First-principles data

[DFT (PBEsol)] LiCrS2 [C2/m], -0.8% biaxial strain in the (001) plane: lattice constant a = 5.773 Å, lattice constant b = 3.414 Å, lattice constant c = 5.987 Å, density = 3.463 g/cm³, mean distance to the nearest neighbour = 2.411 Å, shortest distance from S to its first shell of neighbours = 2.371 Å [measured: unstrained LiCrS2 (ordered NiAs type, P-3m1): density 3.26 g/cm³ (X-ray density, X-ray diffraction)]
[DFT (r2SCAN)] VWTiC2 [R3m], ε_biax = +1.2% in the (0001) plane: lattice constant a = 3.047 Å, lattice constant c = 21.11 Å, density = 9.002 g/cm³, mean distance to the nearest neighbour = 2.101 Å, shortest distance from W to its first shell of neighbours = 2.087 Å, longest distance from W to its first shell of neighbours = 2.087 Å
[PBE+D3(BJ)] HfPtSSe3 [P3m1]: lattice constant a = 3.692 Å, lattice constant c = 11.17 Å, density = 8.096 g/cm³, mean distance to the nearest neighbour = 2.551 Å, shortest distance from Se to its first shell of neighbours = 2.508 Å, longest distance from Se to its first shell of neighbours = 2.680 Å
[DFT (r2SCAN)] SnTaCa2O6 [P4/mmm]: lattice constant a = 5.696 Å, lattice constant c = 4.015 Å, density = 6.065 g/cm³, mean distance to the nearest neighbour = 2.174 Å
[PBE+D3(BJ)] Bi2Sb2As3Br3 [Cm], -1.2% uniaxial deformation along [010]: lattice constant a = 15.28 Å, lattice constant b = 4.004 Å, lattice constant c = 9.209 Å, density = 6.637 g/cm³, mean distance to the nearest neighbour = 2.750 Å, shortest distance from Bi to its first shell of neighbours = 2.786 Å
[DFT (PBE)] AlInS3 [P63/mmc], pressure: 6 GPa: lattice constant a = 3.891 Å, lattice constant c = 15.06 Å, density = 4.003 g/cm³, mean distance to the nearest neighbour = 2.386 Å, mean distance from the S site to its first shell of neighbours = 2.310 Å
[PBE+U] InV4O10 [C2/m]: lattice constant a = 11.76 Å, lattice constant b = 3.707 Å, lattice constant c = 9.919 Å, β of the conventional cell = 100.9 °
[DFT (PBE)] Mo3Se5S, sheet: lattice constant a = 5.705 Å, mean distance to the nearest neighbour = 2.483 Å, height between the outermost atoms = 3.390 Å, shortest distance from Mo to its first shell of neighbours = 2.410 Å, longest distance from Mo to its first shell of neighbours = 2.546 Å